Calculated properties

With MACE-MPA-0 (machine-learned potential), we obtain for a neutral O vacancy defect (site 4 of 6) in SnTaNbO6 in Cm (27-atom supercell, elemental reference states) a formation energy E_f of 4.62 eV.
Calculations on a neutral P-on-Ga antisite (next to 3 As and 1 P) in Ga2Al5PAs6 in Cm (28-atom cell, from the pure elements) with r2SCAN yield a formation energy E_f of 2.82 eV.
Calculations on a neutral Ca vacancy (next to 3 Ca, 12 Ni and 1 Y) in Ca3YNi8 in Cm (36-atom cell, from the pure elements) with MACE-MPA-0 (machine-learned potential) yield a formation energy E_f of 0.87 eV.
Calculations on a neutral Mo-on-Al antisite defect (next to 6 Al, 2 Cu, 2 Mo and 2 W) in WMo3Cu2Al10 in Cmmm (32-atom supercell, elemental reference states) with MACE-MPA-0 (machine-learned potential) yield a formation energy E_f of 0.94 eV.
With r2SCAN+rVV10, we obtain for a neutral Te vacancy defect in a sheet of Ni2TeSe3 (36-atom supercell, elemental reference states) a formation energy E_f of 0.39 eV.
Calculations on a neutral Sb-on-In antisite defect (site 3 of 5) in In5GaP4Sb2 in P3m1 (36-atom supercell, elemental reference states) with LDA (remark: doubtful: it includes the strain energy of another functional's geometry) yield a formation energy E_f of 1.39 eV.
With PET-OMAD-S (machine-learned potential), we obtain for a neutral S vacancy (site 5 of 10) in Nb4MoS10 in R3m (45-atom cell, from the pure elements) (remark: doubtful: it includes the strain energy of another functional's geometry) a formation energy E_f of 2.83 eV.
Calculations on a neutral In-on-Sc antisite (site 3 of 5) in Sc5In2GaN8 in Cm (32-atom cell, from the pure elements) with PBEsol yield a formation energy E_f of 4.64 eV.
With OFR2, we obtain for a neutral Ar interstitial in TaSe4 in C2/c (30-atom cell, Se-rich) (remark: doubtful: it includes the strain energy of another functional's geometry) a formation energy E_f of 1.65 eV.
Calculations on a neutral Si vacancy defect (site 2 of 2) in GeSiO4 in Pmmm (48-atom supercell, elemental reference states) with LDA (remark: doubtful: it includes the strain energy of another functional's geometry) yield a formation energy E_f of 15.09 eV.
With PET-OMat-S (machine-learned potential), we obtain for a neutral Ga vacancy defect (site 1 of 5) in In2Ga5P6As in P1 (42-atom supercell, elemental reference states) a formation energy E_f of 3.91 eV.
Calculations on a neutral Zr vacancy defect in ZrNbO4 in C2/m (36-atom supercell, elemental reference states) with PBEsol yield a formation energy E_f of 3.34 eV.
With PBEsol, we obtain for a neutral Al vacancy defect in La6YAl in P4/mmm (32-atom supercell, elemental reference states) a formation energy E_f of 2.27 eV.
With PBEsol, we obtain for neutral interstitial Tl in MgTlO6I in P312 (27-atom supercell, elemental reference states) a formation energy E_f of 2.21 eV.
Calculations on a neutral C vacancy (site 3 of 3) in GeSi2C3 in Cm (54-atom cell, from the pure elements) with r2SCAN yield a formation energy E_f of 2.55 eV.
With r2SCAN, we obtain for a neutral N vacancy defect (site 3 of 6) in ZrTi4NbN6 in P3m1 (48-atom supercell, elemental reference states) (remark: doubtful: the cells may differ in a second way, such as a distortion that only some of them made, so their differences needn't come from the stated change) a formation energy E_f of 3.03 eV.
With PBEsol, we obtain for a neutral As-on-P antisite defect (next to 1 Al and 3 Ga) in Ga5Al3P2As6 in Pm (32-atom supercell, elemental reference states) a formation energy E_f of 0.20 eV.
With r2SCAN, we obtain for a neutral Pt vacancy (next to 8 Al, 5 Pt and 1 Ru) in RuRhPt2Al4 in P4mm (32-atom cell, from the pure elements) a formation energy E_f of 1.79 eV.
Calculations on a neutral H vacancy defect (site 2 of 3) in Rb4KH5 in R-3m (40-atom supercell, elemental reference states) with SevenNet-0 (machine-learned potential) yield a formation energy E_f of 0.33 eV.
With PBEsol, we obtain for a neutral Ni-on-Zn antisite defect (next to 4 Fe and 8 Zn) in FeNiZn2 in P4mm (32-atom supercell, elemental reference states) a formation energy E_f of -0.29 eV.
With SOGGA11, we obtain for a neutral Ca vacancy defect in Ca2Cu4Zn3Al in P-4m2 (30-atom supercell, elemental reference states) (remark: doubtful: it includes the strain energy of another functional's geometry) a formation energy E_f of 2.70 eV.
Calculations on a neutral Se vacancy defect (next to 3 Mo) in NbMoS2Se2 in Imm2 (24-atom supercell, elemental reference states) with HSE06 (remark: doubtful: it includes the strain energy of another functional's geometry) yield a formation energy E_f of 3.25 eV.
Calculations on a neutral Hg-on-Cd antisite defect (site 2 of 4) in MgCd4HgS6 in Cm (36-atom supercell, elemental reference states) with mBEEF (remark: doubtful: it includes the strain energy of another functional's geometry) yield a formation energy E_f of 1.23 eV.
With r2SCAN, we obtain for a neutral Ca vacancy defect in CaAgF3 in R3c (30-atom supercell, elemental reference states) a formation energy E_f of 10.22 eV.
Calculations on a neutral Se vacancy defect (site 1 of 3) in Hg3Se2Te in Pmm2 (24-atom supercell, elemental reference states) with MACE-MPA-0 (machine-learned potential) yield a formation energy E_f of 1.57 eV.
Calculations on a neutral Mo vacancy defect in MoPtPdNi in P4mm (32-atom supercell, elemental reference states) with optPBE-vdW (remark: doubtful: it includes the strain energy of another functional's geometry) yield a formation energy E_f of 1.80 eV.
Calculations on a neutral Mg-on-Al antisite defect in Mg2Ir5AlB2 in P4/mbm (40-atom supercell, elemental reference states) with HSE06 (remark: doubtful: it includes the strain energy of another functional's geometry) yield a formation energy E_f of 1.92 eV.
With HSE06, we obtain for a neutral He interstitial in AuInSn in F-43m (24-atom supercell, elemental reference states) (remark: doubtful: it includes the strain energy of another functional's geometry) a formation energy E_f of 0.54 eV.
Calculations on neutral interstitial S in W3MoS2Se6 in P-6m2 (36-atom supercell, elemental reference states) with HSE06 (remark: doubtful: it includes the strain energy of another functional's geometry) yield a formation energy E_f of 1.75 eV.
Calculations on a neutral Zn-on-Ti antisite (site 2 of 4) in Ti9ZnIn2 in P4/mmm (24-atom cell, from the pure elements) with r2SCAN yield a formation energy E_f of 0.13 eV.
With r2SCAN, we obtain for a neutral Mo-on-Ti antisite defect in TiMo7 in P4/mmm (32-atom host supercell, Ti-rich regime) a formation energy E_f of 0.65 eV.
Calculations on a neutral F vacancy defect (site 2 of 2) in a sheet of ReOF2 (32-atom supercell, elemental reference states) with SevenNet-0 (machine-learned potential) yield a formation energy E_f of 3.07 eV.